Calculated properties

With EAM (force field), we obtain for AgCo3 (#221) (remark: doubtful: the cell and its end members may not have kept one structure) a mixing enthalpy (reference states: Ag and Co, both in space group Fm-3m) of 176.7 meV/atom.